{"compound": "defective SrTiO3 in the perovskite structure with 1 O vacancy and 2 Ti-site Al per 4 f.u.", "system": "minimum-energy configuration among those sampled, fully optimized, P4/mmm symmetry, a ≤ b ≤ c in pseudocubic notation", "method": "r²SCAN+rVV10", "remark": "this method missed its lab check; omits the quantum motion that keeps real SrTiO3 non-polar", "soft-mode frequency along a [cm-1]": 122, "soft-mode frequency along b [cm-1]": 122, "soft-mode frequency along c [cm-1]": 129, "soft-mode share of the ionic permittivity along a": 0.13, "soft-mode share of the ionic permittivity along b": 0.13, "soft-mode share of the ionic permittivity along c": 0.76}
{"compound": "periodic stack of TiO2 and GeO2 (001) layers sharing one rutile lattice", "system": "1 and 1 cation planes in turn, stress-free, space group Cmmm, the ideal rutile cell's axes a ≤ b", "method": "DFT-PBEsol", "remark": "the same calculation in r2SCAN+rVV10 missed its lab check; undoped rutile TiO2 comes out much too soft", "soft-mode frequency along a [cm-1]": 234, "soft-mode frequency along b [cm-1]": 234, "soft-mode frequency along c [cm-1]": 96, "soft-mode share of the ionic permittivity along a": 0.53, "soft-mode share of the ionic permittivity along b": 0.53, "soft-mode share of the ionic permittivity along c": 0.86}
{"compound": "rutile TiO2 with 1 Mg for Ti and 1 O vacancy in 8 formula units", "system": "lowest arrangement found, (110) film clamped to the lattice of RuO2, space group P1, the ideal rutile cell's axes a ≤ b", "method": "DFT-PBEsol", "remark": "the same calculation in r2SCAN+rVV10 missed its lab check; for one orientation of the dopants; the cell is polar, so this may be a frozen ferroelectric's response; r2SCAN+rVV10 missed a lab check of how strain shifts anatase's soft mode; undoped rutile TiO2 comes out much too soft", "soft-mode frequency along a [cm-1]": 46, "soft-mode frequency along b [cm-1]": 94, "soft-mode frequency along c [cm-1]": 46, "soft-mode share of the ionic permittivity along a": 0.21, "soft-mode share of the ionic permittivity along b": 0.36, "soft-mode share of the ionic permittivity along c": 0.58}
{"compound": "anatase phase of TiO2", "system": "(001) epilayer, biaxial strain -3%, SG I41/amd, parent anatase axes, a ≤ b", "method": "DFT (LDA)", "remark": "the same calculation in r2SCAN+rVV10 missed its lab check; its symmetry isn't settled; r2SCAN+rVV10 missed a lab check of how strain shifts anatase's soft mode", "soft-mode frequency along a [cm-1]": 266, "soft-mode frequency along b [cm-1]": 266, "soft-mode frequency along c [cm-1]": 344, "soft-mode share of the ionic permittivity along a": 0.51, "soft-mode share of the ionic permittivity along b": 0.51, "soft-mode share of the ionic permittivity along c": 1}
{"compound": "rutile-phase TiO2 containing 2 La in place of Ti and 1 vacant O site per 16 formula units", "system": "minimum-energy configuration among those examined, no residual stress, sp. gr. P1, rutile parent-cell axes (a ≤ b)", "method": "r²SCAN+rVV10", "remark": "this method missed its lab check; the rutile cell is partly reconstructed; the rutile cell can't hold a distortion that may lower it; undoped rutile TiO2 comes out much too soft", "soft-mode frequency along a [cm-1]": 44, "soft-mode frequency along b [cm-1]": 44, "soft-mode frequency along c [cm-1]": 96, "soft-mode share of the ionic permittivity along a": 0.23, "soft-mode share of the ionic permittivity along b": 0.33, "soft-mode share of the ionic permittivity along c": 0.22}
{"compound": "anatase cell of 8 TiO2 units in which gadolinium replaces 2 of the titanium atoms and 1 oxygen atom is missing", "system": "most stable arrangement identified, P1 cell fully relaxed at 0 GPa, ideal anatase axis convention with a ≤ b", "method": "DFT (LDA)", "remark": "the same calculation in r2SCAN+rVV10 missed its lab check; the anatase cell is probably only metastable; the anatase cell is partly reconstructed", "soft-mode frequency along a [cm-1]": 55, "soft-mode frequency along b [cm-1]": 207, "soft-mode frequency along c [cm-1]": 55, "soft-mode share of the ionic permittivity along a": 0.15, "soft-mode share of the ionic permittivity along b": 0.09, "soft-mode share of the ionic permittivity along c": 0.11}
{"compound": "Sn-doped rutile TiO2 (6 Sn replacing Ti in 8 formula units)", "system": "orthorhombic Imm2, single SQS, no external stress, in the ideal rutile basis with b ≥ a", "method": "DFT (LDA)", "remark": "the same calculation in r2SCAN+rVV10 missed its lab check; functionals disagree on whether it's polar; undoped rutile TiO2 comes out much too soft", "soft-mode frequency along a [cm-1]": 31, "soft-mode frequency along b [cm-1]": 31, "soft-mode frequency along c [cm-1]": 390, "soft-mode share of the ionic permittivity along a": 0.89, "soft-mode share of the ionic permittivity along b": 0.89, "soft-mode share of the ionic permittivity along c": 0.92}
{"compound": "TiO2 in the rutile structure with Ti partially replaced by Ga and Sb (4 and 4, respectively, in 8 formula units)", "system": "minimum-energy configuration among those sampled, fully optimized, P-421m symmetry, axes as in undistorted rutile, ordered a ≤ b", "method": "DFT (LDA)", "remark": "the same calculation in r2SCAN+rVV10 missed its lab check; undoped rutile TiO2 comes out much too soft", "soft-mode frequency along a [cm-1]": 251, "soft-mode frequency along b [cm-1]": 251, "soft-mode frequency along c [cm-1]": 323, "soft-mode share of the ionic permittivity along a": 0.64, "soft-mode share of the ionic permittivity along b": 0.64, "soft-mode share of the ionic permittivity along c": 0.15}